Calculated properties

Calculations on interstitial H in alpha-SnO (P4/nmm) (charge +1) with r²SCAN yield a Bader effective charge of an individual O atom at a distance of 1.0 Å from the defect center of -1.34 e, an average Bader charge of 3 Sn atoms 2.5 Å from the defect center of 1.33 e, a Bader effective charge of an individual Sn atom at a distance of 2.6 Å from the defect center of 1.32 e, an average Bader charge of 2 O atoms 2.7 Å from the defect center of -1.31 e, a Bader effective charge of an individual O atom at a distance of 3.0 Å from the defect center of -1.31 e and an average Bader charge of 2 Sn atoms 3.3 Å from the defect center of 1.32 e.
With r2SCAN on r2SCAN+rVV10 geometries, we obtain for an O atom (in C2H3O2; bonded to C, and to Si of the surface) of reacted acetic acid (split into C2H3O2 (on Si) and H (on O)) on SiO₂ (amorphous, dried, strained and exposed Si, free OH: 1.4/nm²) (adsorbed at an areal density of 0.69/nm²) (remark: one small patch, and a learned potential made the glass; the surface is metastable, as it has a lower form; other products may be lower) a Bader charge on O in the ground state of -1.38 e, a net Bader charge of the core-ionized oxygen atom, core-hole charge included of -0.78 e and a core-hole-induced increase in the adsorbate's Bader electron count (overestimates CT) of 0.14.